r²SCAN run on rutile MgF2 (space group P42/mnm), Si on F's site (remark: the spin is unsure) finished: unpaired electrons (charge -3) = 0.0, local moment on the Si atom (charge +2, in its PAW sphere) = 0.29 μB, local moment on the Si atom (charge 0, in its PAW sphere) = 0.27 μB, local moment on the Si atom (charge -1, in its PAW sphere) = 0.51 μB, local moment on the Si atom (charge -2, in its PAW sphere) = 0.24 μB
ωB97M-V//ωB97X-D3(BJ) run on gas-phase dissociation SiI(NMe2)3⁻ → SiI(NMe2)2⁻ + NMe2 (remark: not checked against measurements; the ion is at best metastable; a dipole-bound anion wouldn't show in this basis) finished: dissociation energy at 0 K = 1.75 eV